Calculations on O-vacancy defect near the interface of an amorphous Al2O3 film on amorphous InGa3Zn2O8 (5.1 Å into the amorphous Al2O3 from interface 2, total charge 0, reaction: the O vacancy + H2 → 2 H on its cations) with HISS + transition-state theory with a kT/h prefactor (remark: one path at one site in one model; not checked against measurements) yield a log10(k_reverse [s⁻¹]) at 125 °C, incl. ZPE of -12.3 and a log10(k_reverse [s⁻¹]) at 400 °C, incl. ZPE of -1.8.